DFT results

crystal  symmetry  functional  elastic constant C46 [GPa]
KFeMo2O8  C2/c, no. 15  r2SCAN+U  -6.8